At the HSE06 ΔSCF on r²SCAN+rVV10 geometries level, a surface Si atom (bonded to 4 O, and to O of the adsorbate; 1.5 Å below the adsorbate-free surface's top heavy atom) beside intact adsorbed MeOH on surface of dried amorphous SiO$_{2}$, with exposed Si atoms under strain and 1.4 free OH per square nanometre (coverage 0.69 per nm²) (remark: its lab check passed, but had no case like this; one small patch, and a learned potential made the glass; the surface is metastable, as it has a lower form) shows a Si 2p3/2 core ionization energy (relative to the vacuum level of the surface with no adsorbate, calibrated using one experimental peak) of 109.70 eV and a Si 2p3/2 CLS relative to the substrate component of 0.84 eV.
According to r²SCAN with semicore states, an O atom (bonded to 2 In, 1 Ga and 1 Zn at 1.84 to 2.30 Å) in InGaZnO$_{4}$ in a low-density amorphous state at 5.24 g/cm³ (defect-free, quenched sample 6) (remark: such values missed their lab check; a learned potential made the glass) has a C_Q (e²qQ/h) of ¹⁷O of -2.92 MHz.
At the r²SCAN+rVV10//rev-vdW-DF2 level, H loss from cyclo[CH$_{2}$CH$_{2}$CH$_{2}$CH$_{2}$CH$_{2}$CH$_{2}$CH$_{2}$CH]* to the surface, giving cyclo[CH$_{2}$CH$_{2}$CH$_{2}$CH$_{2}$CH$_{2}$CH$_{2}$CHCH]* + H*, on Ru(0001) (remark: the same calculation in rev-vdW-DF2 missed its lab check) shows an E$_{a}$ from the adsorbed reactant of 0.13 eV.
At the rev-vdW-DF2//r²SCAN+rVV10 level, the reaction HfCl4 → HfCl3* + Cl* at a full inhibitor layer of acetylacetone (enol) (bound by Hacac → C5H7O2* + ½ H2; 2.7 per nm²) on bare cobalt(0001) (1.47 nm² cell) (remark: not checked against measurements; the inhibitors move aside, over an unknown barrier) shows a reaction energy with the products still adsorbed, referenced to the separated reactants of -0.70 eV.
According to r²SCAN on r²SCAN+rVV10 geometries, a surface Si atom (bonded to O and 2 Si, and to C of the adsorbate; 1.4 Å below the adsorbate-free surface's top heavy atom) beside reacted 3-hexyne (inserted into a surface Si-Si bond) on Si(100)-(2×1), with one OH and one H on each dimer, and every OH on the same side of the row (coverage 0.85 per nm²) (remark: other products may be lower) has a ground-state Bader charge of Si of 1.51 e and a q$_{Bader}$(Si) with the core hole (hole charge included) of 0.44 e.
At the ωB97M-V//r²SCAN+rVV10 level, the reaction O-H* + HfCp(NMe2)3 → O-Hf(C5H5)(NMe2)2* + HNMe2 (first ligand exchange) on hydroxylated monoclinic HfO$_{2}$($\bar{1}$11) with 2.3 terminal and 2.3 bridging OH/nm² (1.31 nm² cell) (remark: r2SCAN+rVV10 missed its lab check on barriers; a barrierless path may exist; a higher saddle may lie on the way; a lower path may exist; other bonds change too) shows a reverse activation barrier measured from the adsorbed final state of 1.17 eV.
At the harmonic transition-state theory on optB88-vdW//rev-vdW-DF2 level, MoO(NH)Cl$_{3}$* → MoONCl$_{3}$* + H* on the Mo/N-terminated β-Mo$_{2}$N(001) surface (remark: the same calculation in rev-vdW-DF2 missed its lab check on barriers; a much lower path may exist) shows a lg(k$_{fwd}$/s⁻¹) at 200 °C of -3.3, a lg(k$_{fwd}$/s⁻¹) at 300 °C of -0.2, a lg(k$_{fwd}$/s⁻¹) at 400 °C of 1.9 and a log10(k$_{rev}$/s⁻¹) at 300 °C, per site at unit coverages of 4.0.